With r2SCAN-L, we obtain for a neutral Al vacancy (V$_\text{Al}$) (site 1 of 4) in Sr$_3$CaAl$_8$ (space group Cm, monoclinic) (supercell of 36 atoms) an average DOS within approximately ±0.4 eV of the Fermi level of 0.496 states/eV per atom. Calculations on a Pd dopant on a Cu site (Pd$_\text{Cu}$) (next to 4 Cr and 8 Pt) in CrPt$_4$Cu$_3$ (space group C2/m, monoclinic) (1/12 substitution) with HSE06 hybrid DFT yield an average DOS within approximately ±0.4 eV of the Fermi level of 0.376 states/eV per atom, a total magnetic moment per cell of 13.66 Bohr magnetons and a largest single-site spin moment (m$_{max}$) of 3.269 Bohr magnetons. With r2SCAN+D3(BJ)-ATM, we obtain for alpha-RhBi$_2$ an average DOS within approximately ±0.4 eV of the Fermi level of 0.299 states/eV per atom. With DFT (PBEsol), we obtain for Ba$_5$As$_2$ (space group C2/c, monoclinic) an average DOS within approximately ±0.4 eV of the Fermi level of 0.978 states/eV per atom, a G$_H$ of 10.91 GPa, a VRH Young's modulus of 27.70 GPa and a ν$_H$ of 0.270. Calculations on Cr3Au5 (space group Cmmm) with DFT (PBEsol) (remark: not the ground state; doubtful: it relaxed to a cell whose proportions differ from the given one's by over 8%) yield an average DOS within approximately ±0.4 eV of the Fermi level of 0.835 states/eV per atom, a spin polarisation in the vicinity of the Fermi level of 42.71 %, a G$_H$ of 34.62 GPa, a VRH Young's modulus of 95.84 GPa, a maximum zone-centre vibrational frequency of the computational cell of 236.0 cm^-1 and a largest single-site spin moment (m$_{max}$) of 3.682 Bohr magnetons. With HISS, we obtain for a Sc dopant on a Ti site (Sc$_\text{Ti}$) in Ti$_3$Ir$_2$Sn$_3$ (space group P$\bar{6}$2m, hexagonal) (1/9 substitution) an average DOS within approximately ±0.4 eV of the Fermi level of 0.472 states/eV per atom. Calculations on a Ge dopant on a Ga site (Ge$_\text{Ga}$) (site 2 of 2) in Ti$_{12}$ZnGa$_3$ (space group P4/mmm, tetragonal) (1/6 substitution) with DFT (PBEsol) yield an average DOS within approximately ±0.4 eV of the Fermi level of 1.114 states/eV per atom. With r2SCAN+SOC, we obtain for ScZrGa$_4$ (space group Imm2, orthorhombic) an average DOS within approximately ±0.4 eV of the Fermi level of 0.381 states/eV per atom. Calculations on Fe$_2$Co$_3$Ni$_2$ (space group R3m, rhombohedral) with r2SCAN meta-GGA yield an average DOS within approximately ±0.4 eV of the Fermi level of 0.857 states/eV per atom, a spin polarisation in the vicinity of the Fermi level of -69.05 % and a largest single-site spin moment (m$_{max}$) of 2.891 Bohr magnetons. With DFT (PBEsol), we obtain for Ti6Cr2C3N5 (space group P1) an average DOS within approximately ±0.4 eV of the Fermi level of 0.357 states/eV per atom, a spin polarisation in the vicinity of the Fermi level of -1.04 % and a largest single-site spin moment (m$_{max}$) of 1.681 Bohr magnetons. Calculations on a Ga dopant on an Al site (Ga$_\text{Al}$) in CaScAu$_4$Al$_2$ (space group R$\bar{3}$m, rhombohedral) (1/8 substitution) with r2SCAN meta-GGA yield an average DOS within approximately ±0.4 eV of the Fermi level of 0.385 states/eV per atom. With HSEsol, we obtain for Ca$_2$Rh$_3$Zn (space group R$\bar{3}$m, rhombohedral) an average DOS within approximately ±0.4 eV of the Fermi level of 0.411 states/eV per atom. Calculations on a neutral La vacancy (V$_\text{La}$) in LaAg$_4$Sn (space group F$\bar{4}$3m, cubic) (supercell of 24 atoms) with HSE06 hybrid DFT yield an average DOS within approximately ±0.4 eV of the Fermi level of 0.236 states/eV per atom. With DFT-LDA, we obtain for Fe5Al8 (space group I-43m) an average DOS within approximately ±0.4 eV of the Fermi level of 0.616 states/eV per atom, a spin polarisation in the vicinity of the Fermi level of -50.20 % and a largest single-site spin moment (m$_{max}$) of 1.665 Bohr magnetons. With HSE06 hybrid DFT, we obtain for an As dopant on a Te site (As$_\text{Te}$) (site 1 of 2) in NbW$_3$Se$_6$Te$_2$ (space group P3m1, trigonal) (1/6 substitution) an average DOS within approximately ±0.4 eV of the Fermi level of 0.317 states/eV per atom. Calculations on a Sn dopant on a Si site (Sn$_\text{Si}$) (site 1 of 3) in Ta$_5$Si$_3$ (space group Fmmm, orthorhombic) (1/12 substitution) with MS-PBEl yield an average DOS within approximately ±0.4 eV of the Fermi level of 0.360 states/eV per atom. With DFT (PBEsol), we obtain for Zr$_6$Co$_6$Li$_2$Ni (space group Immm, orthorhombic) an average DOS within approximately ±0.4 eV of the Fermi level of 0.898 states/eV per atom and a ΔE$_{mix}$ vs. Immm Zr$_2$Co$_2$Li and Immm Zr$_2$Co$_2$Ni of -1.634 meV per atom. Calculations on tetragonal Pb2HfRuO6 (space group I4/m) with DFT (PBEsol) yield an average DOS within approximately ±0.4 eV of the Fermi level of 0.320 states/eV per atom, a spin polarisation in the vicinity of the Fermi level of -58.00 % and a largest single-site spin moment (m$_{max}$) of 1.150 Bohr magnetons. Calculations on Ti2ZnSb3 (space group P-4m2) with HSE06 hybrid DFT yield an average DOS within approximately ±0.4 eV of the Fermi level of 0.484 states/eV per atom. Calculations on a Mg dopant on a Si site (Mg$_\text{Si}$) (site 5 of 6) in Si$_3$C (space group P$\bar{1}$, triclinic) (1/24 substitution) with rMS-RPBEl yield an average DOS within approximately ±0.4 eV of the Fermi level of 0.143 states/eV per atom. With r2SCAN+SOC, we obtain for a Hf dopant on a Ta site (Hf$_\text{Ta}$) in TaIrSi (space group Pnma, orthorhombic) (12.5% Hf doping) an average DOS within approximately ±0.4 eV of the Fermi level of 0.314 states/eV per atom. With DFT (PBEsol), we obtain for Ba$_4$Mg$_2$RhCu (space group P$\bar{6}$m2, hexagonal) an average DOS within approximately ±0.4 eV of the Fermi level of 0.873 states/eV per atom. Calculations on Ta$_3$NbIr$_5$ (space group Imm2, orthorhombic) with r2SCAN meta-GGA (remark: doubtful: the cells may differ in a second way, such as a distortion that only some of them made, so their differences needn't come from the stated change) yield an average DOS within approximately ±0.4 eV of the Fermi level of 0.524 states/eV per atom and a ΔE$_{mix}$ vs. I4/mmm Ta$_4$Ir$_5$ and I4/mmm Nb$_4$Ir$_5$ of -4.090 meV per atom. With r2SCAN+SOC, we obtain for CaSn$_2$ (space group R$\bar{3}$m, rhombohedral) an average DOS within approximately ±0.4 eV of the Fermi level of 0.191 states/eV per atom. Calculations on an Ag dopant on a Ru site (Ag$_\text{Ru}$) (site 5 of 5) in Ru$_5$Co (space group P$\bar{3}$m1, trigonal) (10% Ag doping) with r2SCAN meta-GGA yield an average DOS within approximately ±0.4 eV of the Fermi level of 0.840 states/eV per atom, a spin polarisation in the vicinity of the Fermi level of -7.00 %, a total magnetic moment per cell of 3.26 Bohr magnetons and a largest single-site spin moment (m$_{max}$) of 1.823 Bohr magnetons. With HSE06 hybrid DFT, we obtain for an Ag dopant on a Zr site (Ag$_\text{Zr}$) in rock-salt ZrC (space group Fm$\bar{3}$m, cubic) (1/16 substitution) an average DOS within approximately ±0.4 eV of the Fermi level of 0.161 states/eV per atom. Calculations on a neutral La vacancy (V$_\text{La}$) in MgLaCu (space group P$\bar{6}$2m, hexagonal) (supercell of 27 atoms) with r2SCAN+SOC yield an average DOS within approximately ±0.4 eV of the Fermi level of 0.812 states/eV per atom. With r2SCAN+SOC, we obtain for Y7LuAsP3Te4 (space group Cm) (close pair) an average DOS within approximately ±0.4 eV of the Fermi level of 0.345 states/eV per atom. With DFT (PBEsol), we obtain for a Pb dopant on an In site (Pb$_\text{In}$) in MgPd$_3$In$_3$ (space group R$\bar{3}$m, rhombohedral) (1/12 substitution) an average DOS within approximately ±0.4 eV of the Fermi level of 0.410 states/eV per atom. Calculations on MnBiS$_2$ (space group C2/m, monoclinic) with optB86b-vdW yield an average DOS within approximately ±0.4 eV of the Fermi level of 0.592 states/eV per atom, a spin polarisation in the vicinity of the Fermi level of -55.88 % and a largest single-site spin moment (m$_{max}$) of 2.022 Bohr magnetons. Calculations on Ti$_{15}$Te$_{10}$Br$_2$ (space group P$\bar{1}$, triclinic) (dopants on mutually distant sites) with r2SCAN+SOC yield an average DOS within approximately ±0.4 eV of the Fermi level of 0.754 states/eV per atom. With r2SCAN+rVV10, we obtain for La$_8$P$_3$Se$_5$ (space group R$\bar{3}$m, rhombohedral) an average DOS within approximately ±0.4 eV of the Fermi level of 0.422 states/eV per atom.